Calculated properties

compound, symmetry, system, functional, remark, maximum zone-center phonon frequency (no LO-TO splitting) [1/cm]
cubic NaYRuH6, F-43m, "-2.4% biaxial strain in the (111) plane, other dimensions held", DFT-PBEsol, without LO-TO splitting, 1864